First-principles data

- CoV2 (space group Fm-3m): TPSS mean atomic volume 14 Å³ per atom